ZnTe (F-43m) with Sb on 6.25% of the Te sites (1.1×10²¹ cm⁻³), periodic array of neutral dopants, at the undoped r2SCAN+rVV10 lattice, no spin-orbit coupling
functional: r²SCAN
remark: the same calculation in HSE06 missed its lab check
theoretical host band gap change from the same number of free holes alone (jellium countercharge, no dopant atoms): 0.020 eV
increase in the absorption threshold energy on adding the same number of holes to the undoped host in jellium: 0.472 eV
conductivity effective mass of the undoped host with an equal hole concentration in jellium: 0.547 m_0
bare plasma frequency ω_p of the pristine host at equal hole density in a uniform neutralising background: 1.67 eV

InSb (F-43m) with Zn on 6.25% of the In sites (9.0×10²⁰ cm⁻³), periodic array of neutral dopants, at the undoped r2SCAN+rVV10 lattice, no spin-orbit coupling
functional: HSE06 on r2SCAN geometries
remark: this method missed its lab check
theoretical host band gap change from the same number of free holes alone (jellium countercharge, no dopant atoms): -0.018 eV
increase in the absorption threshold energy on adding the same number of holes to the undoped host in jellium: 0.593 eV
conductivity effective mass of the undoped host with an equal hole concentration in jellium: 0.394 m_0
bare plasma frequency ω_p of the pristine host at equal hole density in a uniform neutralising background: 1.78 eV

GaP (space group F-43m) doped with 3.9×10²⁰ cm⁻³ Mg occupying 1.56% of the Ga sublattice, periodically doped with neutral impurities, r2SCAN cell parameters from before doping, excluding SOC
functional: TASK on r2SCAN geometries
remark: the same calculation in HSE06 missed its lab check
theoretical host band gap change from the same number of free holes alone (jellium countercharge, no dopant atoms): 0.012 eV
conductivity effective mass of the undoped host with an equal hole concentration in jellium: 0.424 m_0
bare plasma frequency ω_p of the pristine host at equal hole density in a uniform neutralising background: 1.12 eV

InAs (space group F-43m) doped with 2.8×10²⁰ cm⁻³ Hg occupying 1.56% of the In sublattice, periodically arranged neutral impurities, cell dimensions from r2SCAN+rVV10 for the undoped crystal, no spin-orbit interaction
functional: LAK on r2SCAN geometries
remark: the same calculation in HSE06 missed its lab check
theoretical host band gap change from the same number of free holes alone (jellium countercharge, no dopant atoms): 0.002 eV
increase in the absorption threshold energy on adding the same number of holes to the undoped host in jellium: 0.242 eV
conductivity effective mass of the undoped host with an equal hole concentration in jellium: 0.484 m_0
bare plasma frequency ω_p of the pristine host at equal hole density in a uniform neutralising background: 0.890 eV

Ge-doped GaSb (F-43m, 6.25% of Ga sites substituted, 1.1×10²¹ cm⁻³), periodically arranged neutral impurities, cell dimensions from r2SCAN+rVV10 for the undoped crystal, no spin-orbit interaction
functional: HSE06 on r2SCAN geometries
remark: this method missed its lab check
theoretical energy gap change of the dopant-free host with an equal number of excess electrons in a homogeneous neutralizing background: -0.010 eV

Zn2SnO4 (P4122) doped with 1.5×10^21 cm^-3 Hf on Zn sites (6.25% substitution), dopants: neutral and periodic, site neighbors: 6 O, lattice: undoped r2SCAN, site symmetry: 2, SOC: off
functional: LAK on r2SCAN geometries
remark: the same calculation in HSE06 missed its lab check; another form is close in energy, and other methods may prefer it
theoretical energy gap change of the dopant-free host with an equal number of excess electrons in a homogeneous neutralizing background: -0.019 eV
absorption-edge blueshift for the pristine host with as many added electrons and a uniform compensating background: 1.898 eV
optical mass of the pristine host at the same free-electron density with compensating jellium: 0.570 m_0
bare plasma frequency ω_p of the dopant-free host with equally many electrons in jellium: 2.73 eV

GaAlAs2 (P-4m2) with C on 6.25% of the As sites (1.4×10²¹ cm⁻³), ordered alloy, periodic array of neutral dopants, at the undoped r2SCAN lattice, no spin-orbit coupling
functional: LAK on r2SCAN geometries
remark: the same calculation in HSE06 missed its lab check
theoretical host band gap change from the same number of free holes alone (jellium countercharge, no dopant atoms): 0.018 eV
increase in the absorption threshold energy on adding the same number of holes to the undoped host in jellium: 0.340 eV
conductivity effective mass of the undoped host with an equal hole concentration in jellium: 0.529 m_0
bare plasma frequency ω_p of the pristine host at equal hole density in a uniform neutralising background: 1.89 eV

In2O3 (Ia-3) with P on 6.25% of the In sites (1.9×10²¹ cm⁻³), periodic array of neutral dopants, site beside 6 O, at the undoped r2SCAN lattice, site symmetry 2, no spin-orbit coupling
functional: TASK on r2SCAN geometries
remark: the same calculation in HSE06 missed its lab check; the host is distorted throughout the cell
theoretical energy gap change of the dopant-free host with an equal number of excess electrons in a homogeneous neutralizing background: -0.197 eV
absorption-edge blueshift for the pristine host with as many added electrons and a uniform compensating background: 2.093 eV
optical mass of the pristine host at the same free-electron density with compensating jellium: 0.704 m_0
bare plasma frequency ω_p of the dopant-free host with equally many electrons in jellium: 2.73 eV

Zn2SnO4 (P4122) doped with 1.5×10^21 cm^-3 F on O sites (3.12% substitution), neutral dopants in a periodic supercell, site with 3 Zn and 1 Sn neighbours, lattice fixed at the undoped host's r2SCAN values, site symmetry 1, without spin-orbit coupling
functional: LAK on r2SCAN geometries
remark: the same calculation in HSE06 missed its lab check; another form is close in energy, and other methods may prefer it
theoretical energy gap change of the dopant-free host with an equal number of excess electrons in a homogeneous neutralizing background: -0.008 eV
absorption-edge blueshift for the pristine host with as many added electrons and a uniform compensating background: 1.353 eV
optical mass of the pristine host at the same free-electron density with compensating jellium: 0.465 m_0
bare plasma frequency ω_p of the dopant-free host with equally many electrons in jellium: 2.14 eV